Simulation summary

Ga0.896In0.104Se in P-6m2, random solid solution by r2SCAN+rVV10 → mixing energy 5.2 meV/atom, interaction parameter 0.111 eV per shared site, density 5.08 g/cm³, volume above Vegard's law 0.2 %
Y5Si0.75In2.25 in P63/mcm, random alloy by DFT (r2SCAN) → mixing energy 7.2 meV/atom, interaction parameter 0.102 eV per shared site, density 5.33 g/cm³, volume above Vegard's law -0.1 %
Au0.746Ag0.254 in Fm-3m, random alloy by DFT (r2SCAN) → mixing energy -43.8 meV/atom, interaction parameter -0.231 eV per shared site, density 16.58 g/cm³, volume above Vegard's law -0.1 %
Sr0.095Ba0.905TiO3 in Pm-3m, random alloy by DFT (r2SCAN) (remark: The cell didn't keep the structure that is given, since the atoms of one kind of site moved 0.14 Å together, so its values are those of a distorted form) → mixing energy -6.0 meV/atom, interaction parameter -0.350 eV per shared site, density 5.87 g/cm³, volume above Vegard's law 2.0 %
CdSi0.75Ge0.25P2 in I-42d, random solid solution by DFT (r2SCAN) → mixing energy 0.9 meV/atom, interaction parameter 0.019 eV per shared site, density 4.12 g/cm³, volume above Vegard's law 0.0 %
Mo0.881Cr0.119Si2 in P6222, random alloy by DFT (r2SCAN) → mixing energy 8.7 meV/atom, interaction parameter 0.248 eV per shared site, density 6.20 g/cm³, volume above Vegard's law 0.3 %
Ge0.5Si1.5ON2 in Cmc21, random solid solution by DFT (r2SCAN) → mixing energy 6.7 meV/atom, interaction parameter 0.090 eV per shared site, density 3.30 g/cm³, volume above Vegard's law -0.2 %
Sr0.1Ca0.9MoO4 in I41/a, random solid solution by DFT (r2SCAN) → mixing energy 2.2 meV/atom, interaction parameter 0.146 eV per shared site, density 4.32 g/cm³, volume above Vegard's law 0.0 %
Ca0.25Ba0.75WO4 in I41/a, random solid solution by DFT (r2SCAN) → mixing energy 17.7 meV/atom, interaction parameter 0.566 eV per shared site, density 6.30 g/cm³, volume above Vegard's law 0.3 %
Mg0.75Zn0.25Al2O4 in Fd-3m, random solid solution by DFT (r2SCAN) → mixing energy -0.6 meV/atom, interaction parameter -0.021 eV per shared site, density 3.84 g/cm³, volume above Vegard's law 0.0 %
Cd0.938Rh0.062Se in P63mc, random alloy by r2SCAN+rVV10 → mixing energy 40.0 meV/atom, interaction parameter 1.366 eV per shared site, net spin moment 0.06 μB/atom, density 5.65 g/cm³, volume above Vegard's law 0.7 %
Zr1.25Ti3.75Si3 in P63/mcm, random alloy by DFT (r2SCAN) → mixing energy 37.6 meV/atom, interaction parameter 0.321 eV per shared site, density 4.79 g/cm³, volume above Vegard's law 0.7 %
Ag0.508Pd0.492 in Fm-3m, random solid solution by DFT (r2SCAN) → mixing energy -63.8 meV/atom, interaction parameter -0.255 eV per shared site, net spin moment 0.00 μB/atom, density 11.11 g/cm³, volume above Vegard's law -0.7 %
Si0.026Mo0.974S2 in R3m, random solid solution by r2SCAN+rVV10 (remark: The semilocal gap was 0.09 eV narrower at other k-points than at the end members' valleys, so the gap is too wide by about that) → mixing energy 15.9 meV/atom, interaction parameter 1.915 eV per shared site, density 4.88 g/cm³, volume above Vegard's law -0.3 %
Pb0.5Sc0.5Se in Fm-3m, random alloy by r2SCAN+rVV10 (remark: The cell didn't keep the structure that is given, since its atoms moved up to 2.3 Å from their sites and it was strained by 11%, so its values are those of a distorted form) → mixing energy 27.9 meV/atom, interaction parameter 0.223 eV per shared site, density 6.39 g/cm³, volume above Vegard's law 12.5 %
Sc0.767Mn0.233Ni in Pm-3m, random solid solution by DFT (r2SCAN) → mixing energy 31.2 meV/atom, interaction parameter 0.349 eV per shared site, net spin moment 0.56 μB/atom, density 5.94 g/cm³, volume above Vegard's law 0.1 %
Y5Ge0.75Sn2.25 in P63/mcm, random solid solution by DFT (r2SCAN) → mixing energy 10.7 meV/atom, interaction parameter 0.153 eV per shared site, net spin moment 0.05 μB/atom, density 5.72 g/cm³, volume above Vegard's law 0.1 %
Ta0.25Mn0.75B2 in P6/mmm, random alloy by DFT (r2SCAN) → mixing energy 28.2 meV/atom, interaction parameter 0.452 eV per shared site, density 7.12 g/cm³, volume above Vegard's law 2.8 %
Sn0.25Ge0.75Se in Pnma, random solid solution by r2SCAN+rVV10 → mixing energy 4.7 meV/atom, interaction parameter 0.050 eV per shared site, density 5.50 g/cm³, volume above Vegard's law 0.4 %
Cd0.05Ge0.95Se in Pnma, random solid solution by r2SCAN+rVV10 → mixing energy 10.8 meV/atom, interaction parameter 0.456 eV per shared site, density 5.38 g/cm³, volume above Vegard's law -1.1 %
Nb0.048Sn0.952Se2 in P-3m1, random solid solution by r2SCAN+rVV10 → mixing energy 11.2 meV/atom, interaction parameter 0.741 eV per shared site, net spin moment 0.02 μB/atom, density 5.80 g/cm³, volume above Vegard's law 0.7 %
Cr0.143Sn0.857Se2 in P-3m1, random solid solution by r2SCAN+rVV10 → mixing energy 16.7 meV/atom, interaction parameter 0.408 eV per shared site, net spin moment 0.13 μB/atom, density 5.89 g/cm³, volume above Vegard's law -1.2 %
RuSc0.767Al0.233 in Pm-3m, random solid solution by DFT (r2SCAN) → mixing energy 14.4 meV/atom, interaction parameter 0.161 eV per shared site, density 7.56 g/cm³, volume above Vegard's law 0.2 %
AgRh0.5In0.5O2 in R-3m, random solid solution by DFT (r2SCAN) → mixing energy 6.5 meV/atom, interaction parameter 0.104 eV per shared site, density 7.54 g/cm³, volume above Vegard's law -0.2 %